Calculated properties

compound & system & theory & result \\
\hline
Hf$_{0.75}$Zr$_{0.25}$O$_{2}$ in the antipolar orthorhombic phase, space group Pbca (No. 61) & relaxed lattice parameters and positions (zero stress), one Hf$_{24}$Zr$_{8}$O$_{64}$ SQS, no configurational averaging & r2SCAN+rVV10 & mean atomic charge of Hf from Bader analysis 2.73 e; mean atomic charge of Zr from Bader analysis 2.69 e; mean atomic charge of O from Bader analysis -1.36 e \\
HfO$_{2}$ in the antipolar orthorhombic phase, space group Pbca (No. 61) & in-plane cell vectors of the polar phase's (011) plane scaled by +2% biaxial strain, own orientation of lowest energy & r2SCAN+rVV10 & mean atomic charge of Hf from Bader analysis 2.73 e; mean atomic charge of O from Bader analysis -1.37 e \\